Calculated properties

Crystal; Symmetry; Theory; V/N [Å^3/atom]
tetragonal CaFeNiSi₂; I4̄m2; PBEsol; 14.7
tetragonal CoFe₃Mo₃; I4mm; r2SCAN; 13.3
TaW3Al12; Immm; EAM (force field); 16.8
Ta2Ti5WMo4; I4/mmm; EAM (force field); 16.7
tetragonal MoO₆Sc₂; P4₂/mnm; HSE06; 11.6
MgAu2Zn5; C2/m; r2SCAN; 16.2
tetragonal Fe₂Ni₃Pt₅; P4/mmm; PET-OMat-S (machine-learned potential); 13.6
Lu2Zr2O7; C2/m; HSE06; 15.9
triclinic In₂S₅Si; P1; PET-OMat-S (machine-learned potential); 28.9
tetragonal Ba₄Zn; I4/m; PBEsol; 46.1
tetragonal P₂SrZn₂; I4/mmm; SevenNet-0 (machine-learned potential); 20.2
orthorhombic GeRh₅Sc₆; Immm; PBEsol; 16.5